{"compound": "manganese fluoride (MnF4)", "space_group": "I4_1md", "system": "element: Li", "method": "r2SCAN+U", "mean binding energy of Li in the voids [eV per atom]": 5.54, "mean voltage on filling with Li [V]": 5.54, "swelling on filling with Li [%]": 11.3, "Li atoms taken up per formula unit": 0.5, "energy above rivals once filled with Li [meV per atom]": 28}